Calculated properties

Q: What does DFT (r2SCAN) give for an iridium atom occupying an yttrium lattice site (IrY) in rhombohedral YOF (remark: the spin is unsure)?
A: The number of unpaired electrons in the -2 charge state is 0.0, the m_loc(Ir), q = +4, PAW-sphere projection is 0.87 μB, the m_loc(Ir), q = +3, PAW-sphere projection is 0.53 μB, the m_loc(Ir), q = +1, PAW-sphere projection is 0.66 μB, the m_loc(Ir), q = 0, PAW-sphere projection is 1.35 μB and the m_loc(Ir), q = -1, PAW-sphere projection is 0.78 μB.

Task: estimate the DFT-PBEsol result for the step along [1-210] (that of faces tilted towards (10-10)) on the (10-11) surface of Co (P63/mmc) (unreconstructed, terrace ending in a close pair of planes, one layer high, from the vicinal (20-21) surface with terraces 8.0 Å wide, second lowest-energy edge termination in PBEsol, whose least coordinated atom is Co with 6 neighbours).
Answer: E_step(unrelaxed) − E_step(relaxed) per step period 90 meV, broken-bond count per step-edge repeat length (terrace contribution subtracted, neighbour cut-off 2.92 Å) 2.56, unit cell length along the step edge 2.45 Å and ledge height 1.87 Å

Q: What does hybrid DFT (HSE06) give for a-HfO2/a-Al2O3 interface with a nearby oxygen vacancy (d = 4.1 Å from interface 1 into a-Al2O3, local coordination 3 × Al) (remark: one site in one model; a metastable level; not converged with the cell's size; this method missed its lab check)?
A: The thermodynamic transition level ε(+1/0) relative to the valence band maximum of amorphous HfO2 is 3.70 eV, the depth of the (+1/0) defect level below the conduction band edge of amorphous HfO2 is 1.86 eV, the thermodynamic transition level ε(+1/0) relative to the valence band maximum of amorphous Al2O3 is 3.69 eV and the depth of the (+1/0) defect level below the conduction band edge of amorphous Al2O3 is 1.75 eV.

Q: What does harmonic transition-state theory on optB88-vdW//rev-vdW-DF2 give for SiH2Cl2(ads) → SiHCl2(ads) + H(ads) on Si-terminated PtSi(011), axes b < a < c, at an Pt precoverage of 17.7 nm⁻² (A = 1.58 nm²) (remark: the same calculation in rev-vdW-DF2 missed its lab check on clean surfaces' barriers)?
A: The log10 γ at 300 °C, γ = reaction probability per gas-surface collision is 0.0.

Q: What does binary-encounter-Bethe (BEB) theory on Hartree-Fock orbitals with an ωB97M-V threshold give for gaseous Nb(iPr)Cl4 (name: tetrachloro(isopropyl)niobium) (remark: not checked against measurements)?
A: The total electron-impact ionization cross section Q_ion(10 eV) is 0.0188 Å², the total electron-impact ionization cross section Q_ion(12 eV) is 0.294 Å², the total electron-impact ionization cross section Q_ion(15 eV) is 2.19 Å², the total electron-impact ionization cross section Q_ion(20 eV) is 7.80 Å², the total electron-impact ionization cross section Q_ion(30 eV) is 15.6 Å² and the total electron-impact ionization cross section Q_ion(50 eV) is 22.0 Å².

Task: estimate the hybrid DFT (HSE06) result for a pair made of a zinc atom occupying an aluminum lattice site and a germanium atom occupying an aluminum lattice site (ZnAl–GeAl) in wurtzite AlN (charge -1, spin 1/2, about C1 symmetry, nucleus: N with 3 Al at 1.86 to 1.88 Å and 1 Ge at 1.99 Å, 1.99 Å from the atom with the most spin) (remark: this charge is never the stable one).
Answer: spin-up minus spin-down p occupation in the atom's PAW sphere 0.083 electrons

Task: estimate the LAK on r2SCAN geometries result for β-Ga2O3 (C2/m) with 4.17% Re occupancy of the Ga sublattice (N_Re = 1.6×10²¹ cm⁻³) (ordered array of neutral impurities, 6 nearest-neighbor O, pure host's r2SCAN lattice, local symmetry C_s, spin-orbit coupling neglected) (remark: not checked against measurements; dopant states pin the Fermi level, so the carrier count is an estimate).
Answer: average majority-spin Re d-level energy in the conduction band above the valence-band edge 6.67 eV, bottom of the Re d level in the majority-spin channel of the conduction band, relative to the valence band maximum 6.49 eV, upper edge of the majority-spin Re d band in the conduction band, above the VBM 7.03 eV, filling fraction of the majority-spin Re d state in the conduction band 0.0 % and localisation on the Re atom of the majority-spin Re d band in the conduction band 36 %

Q: What does transition-state theory on rev-vdW-DF2 with r2SCAN+rVV10's prefactor give for one Zn adatom on the clean monoclinic HfO2(-111) surface (remark: the same calculation in r2SCAN+rVV10 missed its lab check on barriers; the search for paths was incomplete)?
A: The hop frequency per pathway in the second easiest direction at 25 °C is 1.4e+11 s⁻¹ and the hop frequency per pathway in the second easiest direction at 100 °C is 4e+11 s⁻¹.

Task: estimate the transition-state theory on rev-vdW-DF2//r2SCAN+rVV10 result for the ligand transfer F* + Hhfac → hfac* + HF, which hands hfac to the added Ga atom (originally bonded to 6 F) on GaF3(01-12) with one added GaF3 unit (2.01 nm² cell) (remark: r2SCAN+rVV10 missed its lab check on barriers; a bond has opened before the start, over an unknown barrier; a lower path may exist; a surface atom is also pulled from its site; the barrier may be largely the molecule's release from another site).
Answer: log10(k/s⁻¹) from the adsorbed state at 150 °C 7.5, log10(k/s⁻¹) from the adsorbed state at 250 °C 8.7 and log10(k/s⁻¹) from the adsorbed state at 350 °C 9.6

Task: estimate the PBEsol + defect scattering theory result for a pair made of a lithium vacancy and the carbon interstitial (V_Li–C_i) in AlLi (#227) (remark: not checked against measurements; only metastable, as the same atoms are lower as a pair; another form has nearly the same energy).
Answer: residual resistivity per atomic percent in the dilute limit 115 μΩ cm per at.%

Q: What does LAK on r2SCAN geometries give for a Ga atom (bonded to 3 O and 1 H; to 4 O without the defect; 1.75 Å from the defect) at an O vacancy holding two H (charge +2; as one H on metal and a hydroxyl; the missing O was bonded to 3 Ga; nearest metals Ga at 1.9 Å, Ga at 2.0 Å, Ga at 2.4 Å, In at 3.3 Å and Ga at 3.3 Å) in a-InGaO (In:Ga = 1:1) (remark: such values missed their lab check; a learned potential made the glass)?
A: The quadrupole interaction constant C_Q of the ⁷¹Ga nucleus is 26.9 MHz.

Q: What does DFT (r2SCAN) give for In diffusion along the coincidence interface of Ir(111) with O-terminated α-quartz SiO2(0001) (matched at 13:4 surface cells, rotated by 13.9°, SiO2 strained by -0.4% and -0.4%) (remark: this method missed its lab check; an idealized interface; metastable, as the host can rebuild around the defect; may depend on the cell's width)?
A: The indium interstitial or interstitialcy migration barrier in the [-101] direction is 1.72 eV and the indium interstitial or interstitialcy migration barrier in the [1-21] direction is 1.72 eV.

Task: estimate the DFT (r2SCAN) result for an In atom (bonded to 5 O; 3.28 Å from the defect) at interstitial H (charge -1; as H on metal; nearest metals In at 1.8 Å, In at 2.0 Å, In at 3.1 Å, In at 3.2 Å and In at 3.2 Å) in In2O3 (amorphous) (remark: not checked against measurements; a learned potential made the glass; usually not the lowest form at this charge; without the cell's charged background, about 0.2 eV higher per unit of positive charge; with the core hole its sign may differ).
Answer: In 1s binding energy shift in the initial-state approximation, relative to the In mean in the pristine film 0.31 eV and change in the atom's initial-state In 1s binding energy on introducing the defect 0.05 eV

Q: What does ωB97M-V//ωB97X-D3(BJ) give for the reactant complex (RC) for the ligand-exchange reaction AlF3 + SiCl(CH3)3 → AlClF2 + SiF(CH3)3 in the gas phase (total electron spin 0) (remark: not checked against measurements)?
A: The enthalpy relative to the separated reactants at 298 K is -83.9 kJ mol⁻¹.

Q: What does ωB97M-V/C-PCM//B3LYP-D4 with no outer waters and a literature proton hydration energy give for the conversion of [Ce(C2O4)2(H2O)4]⁻ into [Ce(C2O4)2(OH)(H2O)2]²⁻ + H2O + H⁺ in aqueous solution (ligand, in any protonation state: oxalate) (remark: the same calculation in ωB97M-V/SMD missed its lab check)?
A: The negative base-10 logarithm of the acid dissociation constant at 25 °C is 13.3.

Task: estimate the binary-encounter-Bethe (BEB) theory on G0W0 levels//ωB97X-D3(BJ) result for gaseous GeCp2 (name: bis(cyclopentadienyl)germanium) (remark: this method missed its lab check).
Answer: peak value of the total electron ionisation cross-section Q_ion 29.0 Å²

Task: estimate the rev-vdW-DF2 on r2SCAN+rVV10 geometries result for the reaction Si-O + HBr → Si-Br + H-O of one molecule with one Si-O bond in organosilicate glass (SiCOH) with one methyl group to three Si (modelled as Si30C10O55H30) (at one 1.65 Å bond picked for a low transition state, with the attacked Si bonded to 3 O and 1 C, and the leaving O to 2 Si at an angle of 122° to the bond) (remark: not checked against measurements; the glass is a bond-switching model).
Answer: relative energy ΔE of the reactant complex (free gas + empty glass = 0) -0.47 eV

Task: estimate the optB88-vdW on rev-vdW-DF2 geometries result for an ordered monolayer of the phosphonic acid C8H19O3P (R-PO(OH)2 → RPO3* + H2, R = octyl) on unmodified platinum (111) (1-molecule cell, 3.75 molecules/nm²) (remark: not checked against measurements).
Answer: average reaction energy per adsorbate (uncoated surface and gas as reference, negative = favourable) -0.70 eV

Q: What does LAK on r2SCAN geometries give for an In atom (bonded to 6 O at 2.12 to 2.42 Å) in a-In–Ga–Zn–O with cation ratio In:Ga:Zn = 1:4:1 (melt-quench model no. 3, without defects) (remark: such values missed their lab check, which had only other elements; a learned potential made the glass)?
A: The ¹¹⁵In quadrupolar coupling constant C_Q is -103 MHz.

Q: What does r2SCAN ΔSCF on r2SCAN+rVV10 geometries give for an Al atom (in CH3Al; bonded to C, and to 3 O of the surface) of the adsorbed product of the step O-H* + O-AlMe2* → (O)2AlMe* + CH4 (earlier: AlMe3 monomer binds at O-H and loses Me as CH4) on hydroxylated hexagonal La2O3(0001), with 10.0 OH per nm² (coverage 0.83 per nm²) (remark: its lab check passed, but had no case like this; one of several forms of this termination; the surface is metastable, as it has a lower form; its calibration, in a metal, may not carry over; the product may have lower forms; a little less sure, as it converged slowly)?
A: The Al 2p3/2 binding energy (referenced to the vacuum level of the adsorbate-free surface, calibrated to one measured line) is 76.25 eV.

Q: What does DFT (r2SCAN) give for a pair made of an oxygen atom occupying a nitrogen lattice site and a hafnium atom occupying a silicon lattice site (ON–HfSi) in β-Si3N4 (N site (3 × Si, 1.73–1.74 Å), q = -3)?
A: The mean Bader charge per atom for 2 N atoms lying 3.3 Å from the defect center is -2.34 e, the Bader effective charge of an individual Si atom at a distance of 3.3 Å from the defect center is 3.09 e, the mean Bader charge per atom for 3 N atoms lying 3.7 Å from the defect center is -2.32 e, the Bader effective charge of an individual Si atom at a distance of 4.0 Å from the defect center is 3.07 e and the Bader effective charge of an individual N atom at a distance of 4.8 Å from the defect center is -2.21 e.

Task: estimate the LDA on r2SCAN+rVV10 geometries result for a ferroelectric Pca2_1 Hf0.5Zr0.5O2(001) film sandwiched between W(110) electrodes under short-circuit conditions (8 cation planes thick, ordered alloy, bcc W strained to fit the film, abrupt single-domain model, polarization counted from cubic fluorite, with Hf in place of all the outermost cations at its top interface, polarized toward the top interface) (remark: the same calculation in HSE06 missed its lab check).
Answer: φ_Bn at the interface where P points from the electrode into the film 1.23 eV, Φ_n (P pointing toward the interface) 1.64 eV, depth of the valence-band maximum below the electrode Fermi level (P away from the interface) 2.77 eV and hole Schottky barrier height with polarization pointing toward the interface 2.36 eV

Task: estimate the ωB97X-D3(BJ) result for the reactant complex of the gas-phase oxidative addition Ru(dmbd)(CO)2 + HF → RuH(dmbd)F(CO)2 (singlet; dmbd: 2,3-dimethylbutadiene).
Answer: entropy with respect to the infinitely separated reactants (298 K, 1 bar) -126.7 J/(mol K) and overall charge on the first reactant's atoms by Hirshfeld (stockholder) partitioning -0.03 e

Q: What does DFT (LDA) give for (Be, Hf)-codoped GaN in the rocksalt structure (4.17% and 4.17% of cation sites, respectively) (cell and ions relaxed to zero stress, single Ga44Be2Hf2N48 SQS cell) (remark: not checked against measurements)?
A: The a lattice parameter is 4.200 Å.

Task: estimate the rev-vdW-DF2 result for CHOH adsorbed on Mo(110) already carrying 2.9 (CH3)3CN adsorbates per square nanometre (A = 1.75 nm²).
Answer: shortest C-Mo distance (adsorbate C, surface Mo) 2.14 Å, shortest H-Mo distance (adsorbate H, surface Mo) 2.10 Å, shortest O-Mo distance (adsorbate O, surface Mo) 2.42 Å, C–H bond length in the adsorbate 1.14 Å, C–O bond length in the adsorbate 1.46 Å and O–H bond length in the adsorbate 0.98 Å

Task: estimate the G0W0@ωB97X-D3(BJ)//ωB97X-D3(BJ) result for gaseous ReI4 (name: rhenium tetraiodide) (remark: not checked against measurements).
Answer: E_B of occupied level 1 (numbered from the HOMO, degenerate levels grouped) 7.8 eV, E_B of occupied level 2 (numbered from the HOMO, degenerate levels grouped) 8.3 eV, E_B of occupied level 3 (numbered from the HOMO, degenerate levels grouped) 8.7 eV, E_B of occupied level 4 (numbered from the HOMO, degenerate levels grouped) 9.3 eV, E_B of occupied level 5 (numbered from the HOMO, degenerate levels grouped) 9.6 eV and E_B of occupied level 6 (numbered from the HOMO, degenerate levels grouped) 9.8 eV

Q: What does LAK on r2SCAN geometries give for a Ga atom (bonded to 5 O; 3.43 Å from the defect) at an O vacancy holding two H (charge 0; as two H on metals; the missing O was bonded to 1 In and 2 Ga; nearest metals Ga at 2.0 Å, Ga at 2.2 Å, In at 2.3 Å, Ga at 2.8 Å and Ga at 3.5 Å) in a-InGaO (In:Ga = 1:2) (remark: such values missed their lab check; a learned potential made the glass; the sign means little, as η is near 1)?
A: The quadrupole interaction constant C_Q of the ⁷¹Ga nucleus is -22.5 MHz.

Q: What does HSE06-D3//r2SCAN+rVV10 give for SiHCl3 on the clean wurtzite ZnO(10-10) surface (coverage 0.75 per nm², reacted: split into SiHCl2 (on O and Zn) and Cl (on Zn), 1 Si-Cl bond opened) (remark: not checked against measurements; other products may be lower)?
A: The reaction energy for chemisorption from the gas, with reaction at the surface (negative = exothermic) is -2.95 eV.

Q: What does HSE06 ΔSCF on r2SCAN+rVV10 geometries give for a C atom (in C5H7O2; bonded to O and 2 C, and to C of the surface) of reacted acetylacetone (enol) (split into C5H7O2 (on C) and H (on C)) on (2×1)-reconstructed bare diamond(100) surface with unbuckled dimers (coverage 0.99 × 10¹⁴ cm⁻²) (remark: other products may be lower)?
A: The C 1s binding energy (referenced to the vacuum level of the adsorbate-free surface, calibrated to one measured line) is 292.02 eV and the C 1s CLS relative to the substrate component is 1.02 eV.

Task: estimate the HSE06 on r2SCAN geometries result for an O atom (bonded to 4 In; 3.27 Å from the defect) at an O vacancy holding one H (charge +1; as H on metal; the missing O was bonded to 2 In and 2 Zn; nearest metals Zn at 2.2 Å, Zn at 2.3 Å, In at 2.3 Å, In at 2.6 Å and In at 3.0 Å) in amorphous In-Zn oxide (In:Zn = 2:1) (remark: such values missed their lab check; a learned potential made the glass).
Answer: ¹⁷O NMR quadrupolar coupling parameter C_Q -1.59 MHz

Q: What does PBE0-D3(BJ)/SMD//B3LYP-D4 give for HCl attack on an Al(OH)2(H2O)-AsH2 cluster representing AlAs with Al–As bond rupture in aqueous medium (3 additional explicit water molecules, 1 M preassociated etchant, direct pathway without adduct formation) (remark: this method missed its lab check; the change with temperature is unreliable; the metal has fewer neighbors than in many solids, so may react far more easily than its film; the metal may hold too few waters; ωB97M-V's barriers on metals are below measured ones)?
A: The log10 of the Eyring rate constant per bond (s⁻¹) at 80 °C and 1 M preassociated etchant is 6.1.

Task: estimate the r2SCAN-D4/SMD//B3LYP-D4 result for the aqueous cleavage of the Si-O bond of Si(SiH3)3-OH (a cluster model of silicon) by acid hydrolysis with H3O⁺ (3 additional explicit water molecules, 1 M etchant, associative mechanism) (remark: this method missed its lab check; no saddle was found, so a constrained structure stands in for it; in ωB97M-V/SMD it lies below a neighboring minimum, so is no barrier from that side; probably too high, as the hydronium must stay beside the bond).
Answer: G(TS1) − G(separated reactants) for Si–O formation at 25 °C 79.5 kJ mol⁻¹